Simulation summary

Si(001)-2×1 with all other surface sites capped by H, band of the umbrella of GeH3 bonded to Ge (2 modes per cell) at the reacting site after the step Ge2H6(g) → GeH3* + GeH3* (at the two atoms of one dimer (bare Ge and bare Ge)), lateral cell size 2.4 nm² / r²SCAN+rVV10 (remark: the product may have lower forms) / harmonic vibrational frequency of the band's lowest mode: 757 cm-1 / max. harmonic freq. in the band: 776 cm-1 / harmonic IR band position for out-of-plane polarization: 775 cm-1 / harmonic frequency for in-plane polarization: 758 cm-1
NH2/NH-terminated β-Si3N4(0001) (6.0 NH2 nm⁻², 6.0 NH nm⁻²), band of the C-H stretch of CH2 bonded to C and N (the lower in wavenumber of 2 such; 4 modes per cell) at the reacting site after the step N-H* + Hf(NEtMe)4 → N-Hf(NEtMe)3* + HNEtMe, lateral cell size 1.5 nm² / r²SCAN+rVV10 (remark: such values missed their lab check in r2SCAN+rVV10; the product may have lower forms) / harmonic vibrational frequency of the band's lowest mode: 2861 cm-1 / max. harmonic freq. in the band: 2907 cm-1
amorphous SiO2 with a surface OH density of 4.1 nm⁻², band of the bend of OH bonded to Si (mixed with the Si-O stretch of OH bonded to Si; the lower in wavenumber of 2 such; 2 modes per cell) at the reacting site before the step O-H* + O-HfCl3* → (O)2HfCl2* + HCl (earlier: HfCl4 binds at O-H and loses Cl as HCl), lateral cell size 1.5 nm² / r²SCAN+rVV10 (remark: such values missed their lab check in r2SCAN+rVV10; one small patch, and a learned potential made the glass) / harmonic vibrational frequency of the band's lowest mode: 871 cm-1 / max. harmonic freq. in the band: 878 cm-1
Ge(100)-(2×1)-H phase with all dimers doubly occupied as H–Ge–Ge–H, band of the bend of GeH bonded to three Ge (6 modes per cell) at the reacting site before the step Ge-H* + MoO2Cl2 → Ge-MoO2Cl* + HCl, lateral cell size 1.3 nm² / r²SCAN+rVV10 / harmonic vibrational frequency of the band's lowest mode: 549 cm-1 / max. harmonic freq. in the band: 559 cm-1
hydroxylated α-Al2O3(0001) surface with 15.3 bridging OH groups per nm², band of the bend of OH bonded to two Al (the 4th highest in wavenumber of 4 such; 3 modes per cell) at the reacting site after the step O-H* + Hf(MeCp)2Me(OMe) → O-Hf(MeCp)2(OMe)* + CH4, lateral cell size 1.4 nm² / r²SCAN+rVV10 (remark: such values missed their lab check in r2SCAN+rVV10; the product may have lower forms; less sure, as it couples to atoms that were held) / harmonic vibrational frequency of the band's lowest mode: 618 cm-1 / max. harmonic freq. in the band: 640 cm-1